HSE06 hybrid DFT run on As2Ga5N6Sb3 (P3m1) finished: calculated band-gap energy = 0.00 eV